Ag2CuNiIn8 (space group P422)
functional: LDA
remark: doubtful: it includes the strain energy of another functional's geometry
energy of mixing from AgCuIn4 and AgNiIn4 in the I422 structure: -0.808 meV/atom